| Formula | Symmetry | Case | Theory | Remark | Result |
|---|---|---|---|---|---|
| sulfur adatom on free-standing single-layer phosphorene | - | - | HSE06 | - | lowest-energy charge state for a mid-gap Fermi level 0.00 e; sole stable charge state 0.00 e |
| reaction Ru(CH3NC(CH2)NCH3)(Me-amd)(CO)2* → Ru(Me-amd)(CO)2* + CH3NC(CH2)NCH3* on Ru(10-11) | - | Me-amd: N,N'-dimethylacetamidinate | harmonic transition-state theory on RPBE//rev-vdW-DF2 | - | log10(kf/s⁻¹) at 200 °C 8.9; log10(kf/s⁻¹) at 300 °C 9.7; log10(kf/s⁻¹) at 400 °C 10.3; log10 of the reverse rate constant in s⁻¹ at 300 °C, per site at unit coverages -3.2 |
| gaseous MoO⁺ | - | quartet, cation of: molybdenum monoxide | ωB97X-D3(BJ) | a ground state's spin is unsure | net Hirshfeld charge on the Mo atom 1.14 e; net Hirshfeld charge on the O atom -0.14 e; Mo Hirshfeld spin population 3.07; O Hirshfeld spin population -0.07 |
| gas-phase reaction Ir(MeCp)(chd) + HF → IrF(chd) + MeCpH | - | chd: 1,3-cyclohexadiene | transition-state theory on r2SCAN-D4//PBE0-D3(BJ) | not checked against measurements; the saddle lies below the separated products; the barrier from the reactants' complex may be much higher | log10 of the effective first-order rate constant in s⁻¹ for 100 Pa of coreactant at 200 °C -8.1; log10 of the effective first-order rate constant in s⁻¹ for 100 Pa of coreactant at 300 °C -6.2; log10 of the effective first-order rate constant in s⁻¹ for 100 Pa of coreactant at 400 °C -4.9 |
| (Ga2Al)≡N• dangling bond near the Si3N4/polar Al0.25Ga0.75N interfaces | - | 1.0 Å into the Al0.25Ga0.75N from interface 2, the N face, (000-1), of Al0.25Ga0.75N against Si3N4, total charge 0, reaction: N-H + H′2 → N-H′ + HH′ | RPBE | one path at one site in one model; an end point may not be fully relaxed; more than one step, with one saddle converged; not checked against measurements | energy barrier from the initial state to the transition state 1.60 eV |
| alpha-AlF3 | R-3c | interstitial Co | r2SCAN with HSE06 band edges | a lower state may be missing; less sure for a partly filled d or f shell; an unsure finite-size correction; the carriers may be the host's own; a charge may not be stable; the host's gap may be too narrow; the guest may have taken a host atom's site | triple donor level (2+/3+) above Ev 0.56 eV; triple donor level (2+/3+) below Ec 9.95 eV |
| one Pd atom on free-standing monolayer h-BN with a single B vacancy whose 3 rim atoms are replaced by O | - | - | rev-vdW-DF2 on r2SCAN+rVV10 geometries | the same calculation in r2SCAN+rVV10 missed its lab check | adsorption energy at the most stable site, relative to the isolated atom (positive = bound) 1.13 eV; energy at the penetration transition state, referenced to the free atom 1.12 eV; energy at the most stable site relative to an adatom on the pristine sheet -0.02 eV; saddle-point energy for permeation through the sheet, relative to an adatom on the pristine sheet 2.23 eV |
| an O vacancy near the interface of amorphous SiO2 on amorphous InGaZnO4 (model 2) | - | 0.5 Å into the amorphous SiO2 from interface 2, at a site bonded to 1 Si + 2 Zn | TASK | one site in one model; shallow levels aren't counted; includes a wider rearrangement of the stack | equilibrium charge state for EF = E_VBM of a-InGaZnO4 2 e; stable charge q with the Fermi energy at the amorphous InGaZnO4 conduction-band edge 0.00 e |
| m-hafnium dioxide | - | point defect Si_Hf, C1 geometry, q = 0 | PBEsol at r2SCAN's lattice | - | mean Si–O distance (defect Si to 3 O neighbours) 1.688 Å |
| NiSi(010) (bare, space group Pnma, shortest axis b) | - | reaction HfCl4 → HfCl3* + Cl* at a full inhibitor layer of aniline (bound by aniline → C6H6N* + H*; 2.7 per nm²), less one molecule per cell,, 1.13 nm² slab cell, gas phase at 10 Pa | transition-state theory on optB88-vdW//r2SCAN+rVV10 | not checked against measurements; other bonds change too; the slab has a lower form; with estimated vibrations | Arrhenius activation energy of the reaction from the adsorbed state at 250 °C 0.34 eV; log10 k_fwd (k_fwd in s⁻¹, adsorbed reactant) at 250 °C 9.8; log10 of the reverse rate constant in s⁻¹ at 250 °C 12.5; log10 of the forward turnover frequency in s⁻¹ at 250 °C, neglecting the reverse reaction 4.1 |
| gas-phase ion-pair dissociation e⁻ + BHCl2 → BCl2⁺ + H⁻ + e⁻ | - | - | CCSD(T)//ωB97X-D3(BJ) | not checked against measurements | 0 K thermochemical threshold energy 11.08 eV |
| gaseous GeMe3(OSiMe3) | - | name: trimethyl(trimethylsiloxy)germane | B2GP-PLYP-D3(BJ)//ωB97X-D3(BJ) | not checked against measurements | vertical ionization energy 9.59 eV; adiabatic IP 8.77 eV |
| bare cobalt(0001) | - | reaction [C5H7O2]* + MoCl5 → Cl* + [C5H7O2]MoCl4* at a full inhibitor layer of acetylacetone (enol) (bound by Hacac → C5H7O2* + ½ H2; 2.7 per nm²), 1.47 nm² slab cell, gas phase at 10 Pa | transition-state theory on optB88-vdW//r2SCAN+rVV10 | not checked against measurements; each molecule is taken to wait as the bound ion; from a constrained structure, not a true saddle; the adsorbed precursor is ionized, so this holds only at about one per cell; the rate leaves out the wait in a deeper state, so may be far too fast; the top may be a constrained point on the way into the layer; with estimated vibrations | log10 k_fwd (k_fwd in s⁻¹, adsorbed reactant) at 400 °C -3.4 |
| bare Pt(111) slab | - | one impact of a neutral 14.3 eV Xe atom, incidence angle 45° from the surface normal, impact parameters 1.34 and 1.03 Å to two top-layer Pt atoms, slab at 0 K, at peak force on the projectile | r2SCAN | not checked against measurements; one trajectory, not a mean | potential energy with respect to the substrate at rest and the projectile at infinite separation 5.88 eV |
| tetragonal (P42/nmc) ZrO2 with La on 6.25% of the cation sites, Si on 3.12% of the cation sites and compensating vacancies on 1.56% of the O sites | - | stress-free, one quasi-random Zr29La2SiO63 cell | r2SCAN+rVV10 | this method missed its lab check | energy above the polar orthorhombic phase (Pca2_1) -41.4 meV per formula unit |
| aluminium (Al) | Fm-3m, no. 225 | freestanding 1.84-nm-thick (111)-oriented thin film, 8-layer slab at 300 K, current in the [10-1] direction | r2SCAN | not checked against measurements | G_ball/W 25.8 G₀/nm; ballistic conductance normalised to cross-sectional area 1.08 ×10¹⁵ S/m²; Sharvin conductance per unit area relative to the bulk value 0.790; electrical conductivity normalized to the bulk value for the same constant relaxation time 0.649 |